DFT results

compound & space group & system & functional & average outward displacement of the defect's nearest neighbors [Å] & largest displacement magnitude among host-lattice atoms [Å] \\
\hline
triclinic ordered Sn0.8Ge0.2S0.9Se0.1 & P1 & neutral point defect Sn_{Ge} (next to 5 S and 1 Se), cell size N_atoms = 40 & PBEsol & 0.094 & 0.160 \\